Calculated properties

- CsYIn2I5Br (space group P1): r2SCAN mean atomic volume 49 Å^3/atom